the gas-phase dissociative ionization e⁻ + SiF3(dmp) → SiF3 + dmp⁺ (rearranged) + 2 e⁻, dmp: 3-dimethylaminopropyl; ωB97M-V//ωB97X-D3(BJ) (remark: not checked against measurements); thermochemical threshold at 0 K: 9.43 eV
alpha-quartz GeO2, F(i) center; HSE06 (remark: a lower state may be missing; this method missed its lab check on levels); zero-phonon energy for electron capture at a centre of charge 0: 3.66 eV; reorganization energy for electron capture by the q = 0 defect: 2.18 eV; emission maximum assuming radiative electron capture by a center of charge 0: 1.48 eV; spectral width of the emission at T = 300 K (e⁻ capture, initial q = 0): 0.94 eV
NH2 elimination from gaseous SnF(NH2)3⁺ yielding SnF(NH2)2⁺; ωB97M-V//ωB97X-D3(BJ) (remark: not checked against measurements); 0 K dissociation energy: 1.69 eV
a 5-atom Ti cluster on monolayer WSe2; r2SCAN+rVV10 (remark: this method missed its lab check; reactions weren't searched for, so a lower one may exist); energy difference E(surface bonds broken) − E(lowest intact form): -2.66 eV
Ni3Al (Pm-3m), H migration by the interstitial mechanism, no tunneling, under 1 bar of H2, as if the solution stayed dilute and no compound formed; r2SCAN + harmonic transition-state theory (remark: not checked against measurements; run without spin, though r2SCAN would give the crystal moments; beyond the dilute limit, so only a formal value); log₁₀ of the permeability Φ (atoms m⁻¹ s⁻¹) at 100 °C: 10.0; log₁₀ of the permeability Φ (atoms m⁻¹ s⁻¹) at 400 °C: 14.4; log₁₀ of the permeability Φ (atoms m⁻¹ s⁻¹) at 800 °C: 16.4
m-HfO2, nearest-neighbor Ba(Hf)–H(i) pair, charge -3, C1 symmetry, local vibrational mode: the 2nd highest of 3; r²SCAN (remark: may depend on the cell's size and k-points); H→D isotope shift of the defect's harmonic vibrational frequency: -356.1 1/cm; ratio of harmonic wavenumbers before and after replacing the H atom in the defect with deuterium: 1.379
gas-phase reaction TaOF3 → TaOF2 + F; a collision-limit estimate on PBE0-D3(BJ) (remark: not checked against measurements); upper limit of log10 k∞ (k∞ in s⁻¹) at 200 °C: -49.9; upper limit of log10 k∞ (k∞ in s⁻¹) at 300 °C: -38.1; upper limit of log10 k∞ (k∞ in s⁻¹) at 400 °C: -29.8
α-Al2O3 (R-3c), C on Al's site next to Cl on O's site, charge +2; r²SCAN (remark: such values missed their lab check); O 1s binding energy shift relative to defect-free bulk in the initial-state approximation (single atom 4.5 Å from the defect centre): 1.33 eV
single Mo-for-Ni substitution 2.1 Å under the mixed Al–Ni termination of NiAl(110); BEEF-vdW on rescaled rev-vdW-DF2 geometries (remark: the same calculation in rev-vdW-DF2 missed its lab check on pure metals); Mo_Ni defect formation energy (μ_Mo from solid Mo, μ_Ni from ferromagnetic bulk Ni): 1.94 eV; E_seg (vs. equivalent site 4.2 Å deep, negative when this site is preferred): 0.27 eV
atomic I adsorbed on Al-terminated θ-CuAl2(001); optB88-vdW//rev-vdW-DF2 (remark: the same calculation in rev-vdW-DF2 missed its lab check on binding energies); harmonic ΔG_ads at 200 °C, 10 Pa: -1.85 eV; harmonic ΔG_ads at 300 °C, 10 Pa: -1.65 eV; harmonic ΔG_ads at 400 °C, 10 Pa: -1.45 eV
single Tl atom inserted into an organosilicate glass network (SiCOH) with a 2:3 ratio of methyl groups to Si atoms, lowest-energy site per supercell, averaged over supercells; r2SCAN+rVV10 on r2SCAN geometries (remark: not checked against measurements; the glass is a bond-switching model); trap level Et − Ev (+/0): 4.72 eV
amorphous In-Ga-Zn oxide (In:Ga:Zn = 1:3:2), Ga atom (bonded to 4 O; 1.91 Å from the defect) at an O vacancy (charge +2; the missing O was bonded to 3 Ga; nearest metals Ga at 1.9 Å, Ga at 1.9 Å, Ga at 2.4 Å, Zn at 2.7 Å and Zn at 3.1 Å); LAK on r2SCAN geometries (remark: such values missed their lab check; a learned potential made the glass); C_Q (e²qQ/h) of ⁷¹Ga: -26.3 MHz
gas-phase dissociative ionization e⁻ + GaMe2(NH3) → GaMe(NH3)⁺ + CH3 + 2 e⁻; B2GP-PLYP-D3(BJ)//ωB97X-D3(BJ) (remark: not checked against measurements); thermochemical threshold at 0 K: 8.21 eV
Zn_In in free-standing monolayer InSe; HSE06 (remark: a lower bound, as the guest's own compounds aren't counted; not checked against measurements); neutral-state formation energy at In-rich chemical potentials, with hexagonal close-packed zinc as the Zn source: 0.84 eV; neutral-state formation energy at Se-rich chemical potentials, with hexagonal close-packed zinc as the Zn source: -0.45 eV
[RuF5(H2O)]⁻(aq), S = 1 state in an octahedral environment; ωB97M-V/SMD//B3LYP-D4 with 12 explicit outer waters; combined IAO charge of all outer-sphere H2O molecules: -0.03 e
Ru(PhEt)(chd) adsorbed on Ru(10-15), PhEt: ethylbenzene, chd: 1,3-cyclohexadiene; r2SCAN+rVV10//rev-vdW-DF2 (remark: the same calculation in rev-vdW-DF2 missed its lab check on binding energies; a bond is so stretched that an adsorbate may be little more than its pieces; some starts fell apart, so it may be short-lived); harmonic ΔG_ads at 200 °C, 10 Pa: -4.84 eV; harmonic ΔG_ads at 300 °C, 10 Pa: -4.54 eV; harmonic ΔG_ads at 400 °C, 10 Pa: -4.23 eV
Re(0001) with a terrace F density of 3.8 per nm², etch step *ReF3 + *F → ReF4(g) (the Re is an adatom, and takes F from the terrace), 1.05 nm² surface cell; r2SCAN+rVV10 (remark: not checked against measurements; the open-shell product is less sure; the path was followed in a higher electronic state); product desorption energy: 4.07 eV
In at the Σ9 (221)[1-10] symmetric tilt grain boundary in bcc Mo, one solute atom per 0.89 nm²; r²SCAN (remark: not checked against measurements); E(solute at its as-cleaved free-surface site) − E(solute on a substitutional site in bulk Mo): -2.22 eV
amorphous Ga2O3, Ga atom (with a share of the trapped electrons; neighbours O at 1.86, 1.93 and 2.11 Å; H at 2.04 Å; nearest metal Ga at 2.44 Å; 1.5 Å from the defect) at an O vacancy holding one H (charge -1; as H on metal; the missing O was bonded to 3 Ga; nearest metals Ga at 1.5 Å, Ga at 1.7 Å, Ga at 2.2 Å, Ga at 2.9 Å and Ga at 3.4 Å); LAK ΔSCF on r2SCAN geometries (remark: not checked against measurements; a learned potential made the glass; metals trap two of the electrons, and in HSE06 such forms are almost never as stable as charge +1; includes a lasting rearrangement of the glass; without the cell's charged background, about 0.2 eV higher per unit of positive charge); Ga 2p XPS binding energy shift vs. the mean over Ga atoms in the defect-free film: -0.38 eV
the reaction CH3C(CH2)CH3* → CH3C(CH2)CH2* + H* on Cu(111); harmonic transition-state theory on r2SCAN+rVV10//rev-vdW-DF2 (remark: the same calculation in rev-vdW-DF2 missed its lab check on barriers); log10(kf/s⁻¹) at 200 °C: 2.8; log10(kf/s⁻¹) at 300 °C: 4.5; log10(kf/s⁻¹) at 400 °C: 5.7; log10 of the reverse rate coefficient in s⁻¹ per surface site at 300 °C, for unit coverages of the reacting species: 6.5; common logarithm of the reaction probability per molecule striking the surface from the gas at 300 °C: -5.4
HfZrO4 (#65), Ta(Zr) center, using elemental reference phases for the atomic chemical potentials; HSE06 (remark: a hybrid suits this metal reservoir poorly; not checked against measurements); midgap formation energy: 1.16 eV; favored charge state for the Fermi level at the gap center: 1 e; energy of formation for net charge +1 with the electron chemical potential at the VBM: -1.50 eV; energy of formation for net charge 0 with the electron chemical potential at the VBM: 3.01 eV
gaseous GaMe2(NiPr2), name: (diisopropylamido)dimethylgallium; ωB97M-V//ωB97X-D3(BJ) (remark: the ion is at best metastable); contribution from outside the free atoms' occupied shells to the extra electron's orbital in the optimised anion: 12 %; rms radius of the added electron's orbital at the anion equilibrium geometry: 2.5 Å
gaseous CoCp(CO)2, name: dicarbonyl(cyclopentadienyl)cobalt; ωB97M-V//ωB97X-D3(BJ) (remark: not checked against measurements; the double hybrid and the other functionals disagree; spin-contaminated); adiabatic electron affinity Eea: 0.54 eV; vertical detachment energy of the anion: 1.12 eV
α-GeTe, Cu(i) center; DD-RSH-CAM + a hydrogenic model with r2SCAN's band mass (remark: a lower state may be missing; spin-orbit coupling matters here, and is left out; less sure for a partly filled d or f shell; this method missed its lab check); trap level Et − Ev (+/0): 0.55 eV; trap depth Ec − Et (+/0): 0.00 eV
single Ru adatom on a 1-ML pseudomorphic Ru film on Ta(110); RPBE (remark: not checked against measurements; the adatom is partly embedded, or the surface buckles under it; the clean slab's structure differs between functionals; the added element's arrangement is assumed); surface migration energy by the hopping mechanism, easiest direction: 0.443 eV
rutile TiO2 supercell (16 formula units) containing 1 oxygen vacancy and 2 Al substituting for Ti, lowest arrangement found, (001) film at -1% biaxial strain, space group Fmm2, the ideal rutile cell's axes a ≤ b, single domain at 0 K and fixed strain; r2SCAN+rVV10 with PBEsol's Born charges and ε∞ (remark: this method missed its lab check; the rutile cell can't hold a distortion that may lower it; a very soft mode makes the permittivity uncertain normal to the film; functionals disagree on whether it's polar; the cell is polar, so this may be a frozen ferroelectric's response; undoped rutile TiO2 comes out much too soft); isotropic average of the static dielectric tensor: 196; out-of-plane ε(0): 433; static relative permittivity along the a axis: 77.2; static dielectric constant along b: 77.2; total (ionic + electronic) dielectric constant in the c direction: 433
reaction Ti(CH3CH(CH2)CH3)(N(CH3)2)2Cl* → Ti(N(CH3)2)2Cl* + CH3CH(CH2)CH3* on Al-terminated Al3Ti(110); RPBE//rev-vdW-DF2; activation energy from the adsorbed reactant: 0.32 eV
amorphous In-Ga-O with In:Ga = 1:2, O atom (bonded to 1 In and 2 Ga; 3.56 Å from the defect) at interstitial H (charge -1; as a hydroxyl; nearest metals In at 2.4 Å, In at 2.7 Å, In at 2.7 Å, In at 2.8 Å and In at 3.0 Å); r²SCAN (remark: not checked against measurements; a learned potential made the glass; it may ionize in a larger cell; metals trap two of the electrons, and in HSE06 such forms are almost never as stable as charge +1; includes a lasting rearrangement of the glass; without the cell's charged background, about 0.2 eV higher per unit of positive charge; with the core hole its sign may differ); initial-state O 1s core-level shift (CLS) from the mean O binding energy in the defect-free film: 0.57 eV; initial-state chemical shift of the O 1s XPS binding energy from the same atom's defect-free value: -0.04 eV
one F atom replacing one O atom in a-InGaZnO4, O site with Ga–O = 1.92 Å and Zn–O = 1.94, 1.99, 2.06 Å before defect formation; r²SCAN (remark: a learned potential made the glass; not checked against measurements; one site in one model; in a larger cell the conduction band may take its electrons); trap depth Ec − Et (+/−): -0.92 eV
the reaction CH2CO* → CH2* + CO* on Rh(111); harmonic transition-state theory on rev-vdW-DF2 (remark: this method missed its lab check on barriers); log10(kf/s⁻¹) at 200 °C: 9.1; log10(kf/s⁻¹) at 300 °C: 10.0; log10(kf/s⁻¹) at 400 °C: 10.6; log10 of the reverse rate coefficient in s⁻¹ per surface site at 300 °C, for unit coverages of the reacting species: 1.6; common logarithm of the reaction probability per molecule striking the surface from the gas at 300 °C: 0.0
gas-phase dissociative electron attachment e⁻ + SiMe(OMe) → SiMe⁻ + OCH3; PBE0-D3(BJ)//ωB97X-D3(BJ) (remark: not checked against measurements); thermochemical threshold at 0 K: 3.57 eV
gas-phase dissociative ionization e⁻ + InEtCl → InCl + C2H5⁺ + 2 e⁻; ωB97M-V//ωB97X-D3(BJ) (remark: not checked against measurements); thermochemical threshold at 0 K: 8.44 eV